Simulation summary

According to DFT (PBEsol), the tetragonal Ga-Sn-Bi compound GaSnBi(110) surface in I4mm, no. 107 (12.2 Å film) has a computed bandgap energy of 0.00 eV.